Computed values

According to PET-OMat-S (machine-learned potential), ordered Cd0.5Hg0.5As2 (F222, #22) has an energy relative to the composition-weighted average of CdAs2 and HgAs2 in their I4122 forms of 4.222 meV/atom.